Computed values

compound, symmetry, case, method, remark, result
ZrSnSe₄, Imma, -, MACE-MPA-0 (machine-learned potential), -, bulk modulus 25 GPa
BaCu₂SnSe₄, Ama2, "(100) biaxial strain, ε = -0.8%", DFT-PBE, -, longest distance from Se to its first shell of neighbours 2.612 Å
Sn₅Ge₇, C2, -, DFT (LDA), doubtful: it includes the strain energy of another functional's geometry, formation energy 0.1 eV per atom
Sb₂S₃, C2/m, -, r²SCAN+D3(BJ), without LO-TO splitting, highest zone-center phonon frequency 342 cm⁻¹